Calculations on gaseous La(OMe)2⁻ (singlet, anion of: dimethoxolanthanum) with ωB97X-D3(BJ) yield a La–O distance (center to ligand) of 2.187 angstrom and a θ(O–La–O) of 113 deg.
With ωB97X-D3(BJ), we obtain for gaseous LaO⁻ (singlet, anion of: lanthanum monoxide) (remark: the ion may have a lower form) an internuclear separation R(La–O) of 1.938 angstrom.
With ωB97X-D3(BJ), we obtain for gaseous La(OMe)3⁻ (doublet, anion of: trimethoxolanthanum) a La–O distance (center to ligand) of 2.226 angstrom and a θ(O–La–O) of 109 deg.
With ωB97X-D3(BJ), we obtain for gaseous LaOCl⁻ (doublet, anion of: chlorooxolanthanum) an internuclear separation R(La–O) of 1.948 angstrom, an internuclear separation R(La–Cl) of 2.731 angstrom and an angle Cl-La-O of 112 deg.
Calculations on gaseous LaOBr⁻ (doublet, anion of: bromooxolanthanum) with ωB97X-D3(BJ) yield an internuclear separation R(La–O) of 1.945 angstrom, an internuclear separation R(La–Br) of 2.865 angstrom and an angle Br-La-O of 113 deg.